Rb2TeI2Cl4 (P-1) / r²SCAN+rVV10 / atomisation energy per atom: 2.67 eV/atom
PtBeSi3 (P3m1) / r2SCAN / atomisation energy per atom: 4.87 eV/atom / electronic density of states at the Fermi level N(E_F): 0.358 per eV per atom